Calculated properties

[ωB97X-D3(BJ)] the transition state of the gas-phase protolysis Sn(CH3)(NH2)3 + NH3 → Sn(NH2)4 + CH4, singlet path: distance between the H and C atoms of the bond being made = 1.51 Å, Mayer bond order of the forming H-C bond = 0.45
[r2SCAN+rVV10//rev-vdW-DF2] iodine atom adsorbed on Ni/Si-terminated NiSi (111) at a CO precoverage of 8.6 per nm², 1.16 nm² of surface per periodic cell (remark: the same calculation in rev-vdW-DF2 missed its lab check on clean surfaces; the surface itself rearranges; the layer rearranges into a higher form than its reference, and a lower one may exist): adsorption energy, with more negative values meaning stronger binding = -2.25 eV, ΔE_ads relative to the clean surface (positive = weaker adsorption) = 0.66 eV
[r2SCAN+rVV10] zinc blende Al0.67Sc0.33N with Mg on 4.17% of the cation sites and Si on 4.17% of the cation sites, stress-free, one quasi-random Al28Sc16Si2Mg2N48 cell: Q_Bader(Al), mean = 2.48 e, Q_Bader(Sc), mean = 1.86 e, Q_Bader(Mg), mean = 1.69 e, Q_Bader(Si), mean = 3.12 e, Q_Bader(N), mean = -2.27 e
[r2SCAN ΔSCF on r2SCAN+rVV10 geometries] hydroxylated (-111) surface of monoclinic HfO2 with 2.3 terminal and 2.3 bridging OH groups per nm², N atom (bonded to 2 C and Sn, and to Hf of the surface; one of 2 alike) of intact adsorbed Sn(NMe2)4, 0.76 nm⁻² coverage (remark: its lab check passed, but had no case like this; at best metastable, as a reacted form is lower): binding energy Eb of the nitrogen 1s level with respect to the vacuum level of the surface without adsorbates (calibrated to one measured line) = 403.20 eV
[r2SCAN with semicore states] Ga2O3 in the amorphous phase, O atom (bonded to 3 Ga at 1.84 to 1.94 Å), non-defective cell, melt-quench realization 8 (remark: such values missed their lab check; a learned potential made the glass): ¹⁷O quadrupolar coupling constant C_Q = 6.28 MHz
[PW6B95-D3(BJ)//ωB97X-D3(BJ)] protonolysis reaction Ni(CH2CHCH2)2(g) + HI(g) → Ni(CH2CHCH2)I(g) + CH3CHCH2(g) (remark: the same calculation in ωB97M-V missed its lab check on transition metals' reaction enthalpies): reaction enthalpy ΔHr (298 K) = -47.4 kJ mol⁻¹
[r2SCAN] CaF2 in #225, Au_i (remark: the guest may have taken a host atom's site): nearest-neighbour Au–F distance, charge state +3 = 1.93 Å, nearest-neighbour Au–F distance, charge state +2 = 2.08 Å, nearest-neighbour Au–Ca distance, charge state -1 = 2.55 Å
[PBEsol on r2SCAN geometries] TiSi2 in #63, vacancy-mediated migration of Cd, on the Si site, paired with a V_Si, axes a < c < b (remark: not checked against measurements; activation energies built on it missed their lab check): migration barrier Em (∥ [100]) = 0.63 eV, upper-bound migration barrier for diffusion in the (010) plane = 0.66 eV, upper bound on the migration barrier for three-dimensional diffusion = 2.16 eV, energy of the highest solute–vacancy exchange transition state above the lowest-energy solute–vacancy pair = 0.37 eV
[ωB97M-V//ωB97X-D3(BJ)] the product complex of the gas-phase ligand exchange RuOF4 + Al(CH3)2Cl → RuOClF3 + Al(CH3)2F, singlet (remark: not checked against measurements): enthalpy relative to the separated reactants at 298 K = -161.0 kJ mol⁻¹
[B3LYP-D4/C-PCM] the second intermediate in the aqueous cleavage of the Si-O bond of SiF3-OAl(OH)2(H2O) (a cluster model of a silicate of Al) by HF, 3 further explicit waters, etchant at 1 mol/L, associative path; at this point: adduct: Si–O(leaving group) distance = 1.701 Å
[r2SCAN+rVV10//rev-vdW-DF2] dissociation of adsorbed Mo(C6H6) into adsorbed Mo and adsorbed C6H6 on the Mo(321) surface at an initial oxygen coverage of 16.2 atoms/nm², 1.11 nm² of surface per periodic cell (remark: the same calculation in rev-vdW-DF2 missed its lab check on clean surfaces' barriers; the surface itself rearranges; the layer rearranges into a higher form than its reference, and a lower one may exist; a lower path may have been missed; only an estimate, as no saddle converged; the top lies below the separated reactants or products): reverse reaction barrier with respect to separately adsorbed products = -0.06 eV
[ωB97X-D3(BJ)] gaseous Ru(SiHCl2)Cp(CO)2: total dipole moment = 4.93 D
[a mean-field microkinetic model on RPBE//rev-vdW-DF2 (worse than guessing on published processes)] thermal ALD of W on W(110) from W((CH3)3CN)2(N(CH3)2)2, then H2, doses: 10 Pa for 2 s then 100 Pa for 10 s, with 5 s purges (remark: this model missed its lab check; the model has no sink for the precursor's carbon, so any that stays limits growth; no growth of W; that may be false, as this functional puts deposition too far uphill): net number of W atoms deposited per unit area per cycle at 100 °C = 0.00 atoms/nm², net number of W atoms deposited per unit area per cycle at 200 °C = 0.00 atoms/nm², net number of W atoms deposited per unit area per cycle at 300 °C = 0.00 atoms/nm², net number of W atoms deposited per unit area per cycle at 400 °C = 0.00 atoms/nm²
[r2SCAN+rVV10] β-Si3N4(0001) with NH2 and NH coverages of 6.0 and 6.0 nm⁻², band of the twist of NH2 bonded to Hf and Si (mixed with the rock of NH2 bonded to Hf and Si; the lower in wavenumber of 2 such; 2 modes per cell) at the reacting site after the step N-HfCl3* + N2H4 → N-HfCl2(NHNH2)* + HCl (earlier: HfCl4 binds at N-H and loses Cl as HCl), cell covering 1.5 square nanometres (remark: the product may have lower forms): contribution of the assigned motion to the band = 57 %
[optB88-vdW//rev-vdW-DF2] H2O adsorbed on Ir(111) precovered with 2.9 PF3 per nm², 1.03 nm² cell (remark: the same calculation in rev-vdW-DF2 missed its lab check on clean surfaces): adsorption energy, with more negative values meaning stronger binding = -0.57 eV, ΔE_ads relative to the clean surface (positive = weaker adsorption) = -0.04 eV
[r2SCAN+rVV10] amorphous InGaZnO4 with 6.9 OH per nm², band of the C-C stretch of CH3 bonded to C (mixed with the rock of CH3 bonded to C; the 2nd highest in wavenumber of 4 such; one mode per cell) at the reacting site before the step O-SiH2(NHtBu)* + H2O → O-SiH2(OH)* + tBuNH2 (earlier: SiH2(NHtBu)2 binds at O-H and loses NHtBu as tBuNH2), 1.2 nm² cell (remark: such values missed their lab check in r2SCAN+rVV10; one small patch, and a learned potential made the glass): ω_harm = 919 cm^-1, harmonic vibrational frequency upon H-to-D isotopic substitution = 747 cm^-1
[PBEsol] a single Co adatom on monolayer MoSe2 (remark: the same calculation in r2SCAN+rVV10 missed its lab check on metal adatoms): Ead, free-atom reference (negative for exothermic adsorption) = -2.938 eV
[HSE06] wurtzite GaN, Li_i–Li_Ga center, lowest-energy structure taken separately for each charge (remark: not checked against measurements): V_rel (q = 0) = 5.7 Å3, rate of change of formation energy with (001) in-plane biaxial tensile strain at charge 0 = -150 meV/%, rate of change of the formation energy with uniaxial-stress tensile strain along [100], q = 0, lowest value over orientations = -59 meV/%, maximum ∂E_form/∂ε over orientations, uniaxial tension along [100] with lateral relaxation, charge state 0 = -34 meV/%
[B3LYP-D4/C-PCM] fourth transition state in the aqueous cleavage of the Si-N bond of Si(NH2)2(OH)-NHSiH3 (a cluster model of silicon nitride) by H3PO4, 2 further explicit waters, etchant at 1 mol/L, associative path; at this point: Si-N breaks: Si–N(leaving group) distance = 3.279 Å, magnitude of the unstable-mode frequency = 60 cm^-1
[r2SCAN-D4//rev-vdW-DF2] sublimation Fe2(C4H14NSi2)4(s) → Fe2(C4H14NSi2)4(g) (C4H14NSi2 has SMILES C[SiH](C)[N-][SiH](C)C), P-1 molecular crystal with 1 formula unit in the primitive unit cell (remark: the same calculation in rev-vdW-DF2 missed its lab check on differences between like compounds; the crystal's bond lengths may be wrong, to judge by measurements): solid-to-gas enthalpy change at 298 K = 144.1 kJ mol⁻¹
[r2SCAN+rVV10] one Fe adatom at the A step of Zn(0001), the step with a square microfacet (remark: this method missed its lab check on metal adatoms; probably depends on the cell's size; one such structure, met by chance): free-atom-referenced adsorption energy once the atom has entered or restructured the surface = -4.027 eV
[HSE06 ΔSCF on r2SCAN geometries] amorphous In-Zn mixed oxide with a molar In-to-Zn ratio of 5:1, In atom (with a share of the trapped electrons; neighbours O at 2.21, 2.26, 2.27 and 2.44 Å; nearest metal Zn at 2.73 Å; 2.05 Å from the defect) at an O vacancy (charge 0; the missing O was bonded to 2 In and 1 Zn; nearest metals Zn at 1.7 Å, In at 2.1 Å, In at 2.5 Å, Zn at 2.7 Å and In at 3.0 Å) (remark: not checked against measurements; a learned potential made the glass; it may ionize in a larger cell): In 3d core-level binding energy shift relative to the In average in the defect-free film = -0.56 eV
[r2SCAN] SiC in #216, interstitial C at the Si-core 90° Lomer dislocation, Burgers vector 1/2⟨110⟩, line along ⟨110⟩, glide plane (001), core structure: 5/7 ring, one defect per 12.3 Å of line (remark: this method missed its lab check in Si; the crystal between the cell's cores is strongly sheared): defect–dislocation interaction energy at defect charge q = +1, with attraction counted as positive = 3.97 eV, defect–dislocation interaction energy at defect charge q = +2, with attraction counted as positive = 3.68 eV, defect–dislocation interaction energy at defect charge q = 0, with attraction counted as positive = 4.37 eV
[PBEsol + transition-state theory with r2SCAN vibrations] silicon vacancy on the (110)-oriented surface of C11b-structured MoSi2 with both Mo and Si in the terminating layer, unreconstructed (remark: the same calculation in r2SCAN missed its lab check on pure metals' adatoms; this ideal face wouldn't be stable in equilibrium; may not be converged with the cell's size): log10 of the surface-layer thickness–diffusivity product for mass transport (δD, cm^3 s^-1), 100 °C, along [-110], at exact stoichiometry = -37.0, log10 of the surface-layer thickness–diffusivity product for mass transport (δD, cm^3 s^-1), 300 °C, along [-110], at exact stoichiometry = -27.8, log10 of the surface-layer thickness–diffusivity product for mass transport (δD, cm^3 s^-1), 400 °C, along [-110], at exact stoichiometry = -25.2
[r2SCAN+rVV10//rev-vdW-DF2] the reaction CH3N(C)CH2CNC* → CH3N(C)CHCNC* + H* on Co(0001) (remark: not checked against measurements; its magnetic state may differ from rev-vdW-DF2's): energy of reaction with all species adsorbed separately = -0.35 eV
[ωB97M-V//r2SCAN+rVV10] glassy HfOF2, ligand transfer F* + BCl3 → Cl* + BFCl2, which hands Cl to a top Hf atom (originally bonded to 6 F), simulation cell with a 1.39 nm² cross-section parallel to the surface (remark: r2SCAN+rVV10 missed its lab check on barriers; a lower path may exist; one site of one small amorphous model; the barrier may be largely the molecule's release from another site): activation energy Ea, referenced to the adsorbed state = 0.55 eV, transition state energy with respect to the separated reactants = -0.17 eV, reverse activation energy from the adsorbed products = 0.54 eV
[r2SCAN] trivalent Si center back-bonded to two Si atoms and one O atom near the Si(001)/Al2O3 interface, 0.6 Å into the Si from interface 1, the upper (001) face of Si against Al2O3, total charge 0, reaction: Si-H + NH3 → Si-NH2 + H2 (remark: one path at one site in one model; the bonds that change differ from those named; not checked against measurements): Ea,fwd = 1.02 eV
[optB88-vdW//rev-vdW-DF2] SiH2Cl2 on the CH3-modified NbSi2(10-12) slab (silicon termination, initial CH3 surface density 7.8 per nm²), 1.53 nm² of surface per periodic cell (remark: the same calculation in rev-vdW-DF2 missed its lab check on clean surfaces; the surface itself rearranges; it may split as it lands; may include a further rebuilding of the surface): adsorption energy, with more negative values meaning stronger binding = -0.46 eV
[r2SCAN+rVV10] pyridine adsorbed on Ge(100)-(2×1), with one SH and one H on each dimer, and every SH on the same side of the row, not dissociated, surface concentration 0.78E14 cm-2 (remark: at best metastable, as a reacted form is lower in r2SCAN+rVV10): net QTAIM charge of the adsorbate = 0.09 e, adsorption-induced vacuum level shift = -0.49 eV
[r2SCAN on HSE06 geometries] zircon-type HfSiO4, Sc_Hf, charge 0, spin 1/2, about C1 symmetry, nucleus: Si with 4 O at 1.59 to 1.67 Å, 1.67 Å from the atom with the most spin (remark: a lower, rearranged state exists; the isotropic part lacks core polarization): isotropic part of the ²⁹Si hyperfine tensor = 23.3 MHz, axial component b of the ²⁹Si hyperfine tensor (A∥ = a + 2b) = -0.46 MHz
[rev-vdW-DF2//r2SCAN+rVV10] HBr/anatase-TiO2(001), clean surface, not dissociated, surface concentration 0.78E14 cm-2 (remark: not checked against measurements; the real surface's reconstruction is left out; the surface is metastable, as it has a lower form; at best metastable, as a reacted form is lower in r2SCAN+rVV10; a bond of the surface opens): Ead (negative values indicate attraction to the surface) = -0.45 eV
[r2SCAN with semicore states] In-Ga-Zn oxide (amorphous, 2:3:1 metal atomic ratio), In atom (bonded to 5 O at 2.04 to 2.14 Å), non-defective cell, melt-quench realization 5 (remark: such values missed their lab check, which had only other elements; a learned potential made the glass): nuclear quadrupole interaction constant C_Q(¹¹⁵In) = 216 MHz